Calculated properties

At the r2SCAN level, a neutral missing scandium atom (VSc) (8-fold site) in rhombohedral Cu₂PtSc₄Mg (space group R3̄m) (32-atom supercell, elemental reference states) shows a defect formation energy of 1.70 eV.

At the r2SCAN level, a neutral calcium-on-ruthenium antisite defect (CaRu) in trigonal Ru₂CaO₆ (space group P3̄1m) (27-atom supercell, elemental reference states) (remark: doubtful: the cells may be in different spin or electronic states, so their differences needn't come from the stated change) shows a defect formation energy of -3.54 eV.

According to rev-vdW-DF2, a neutral missing sulfur atom (VS) (site 5 of 6) in trigonal ordered SnS₁.₅Te₀.₅ (space group P3m1) (48-atom supercell, elemental reference states) (remark: doubtful: it includes the strain energy of another functional's geometry) has a defect formation energy of 1.44 eV.

According to HSE06, a neutral tellurium-on-selenium antisite defect (TeSe) (site 2 of 3) in monoclinic ordered GeS₀.₁₂₅Se₀.₃₇₅Te₀.₅ (space group Pm) (32-atom supercell, elemental reference states) (remark: doubtful: it includes the strain energy of another functional's geometry) has a defect formation energy of 0.32 eV.